Calculated properties

Crystal; Case; Functional; Remark; Intensity-weighted harmonic frequency ΣI_iω_i/ΣI_i [1/cm]; 0→1 transition wavenumber (Morse oscillator estimate) [1/cm]; Harmonic frequency of the deuterated isotopologue (D replacing H) [1/cm]
alpha-cristobalite SiO₂ (101) surface carrying 4.9 × 10¹⁴ single silanols/cm²; band of the O-H stretch of OH bonded to Si (2 modes per cell) at the reacting site after the step O-MoOCl3* + H → O-MoOCl2* + HCl (earlier: MoOCl4 binds at O-H and loses Cl as HCl), 1.6 nm² cell; r²SCAN+rVV10; "such values missed their lab check in r2SCAN+rVV10; the product may have lower forms"; 3780; 3593; 2753